Simulation summary

PW6B95-D3(BJ)//ωB97X-D3(BJ) predicts that the gas-phase reaction Zr(N(CH3)2)4 + cyclo[OSiH2OSiH2] → Zr(OSiH2OSiH2N(CH3)2)(N(CH3)2)3 (second reactant: a molecular model of a siloxane ring of two Si; surface modeled: silica) (remark: not checked against measurements) has an enthalpy of the singlet transition state for step 2 of 2 relative to the separated reactants at 298 K of -129.0 kJ/mol.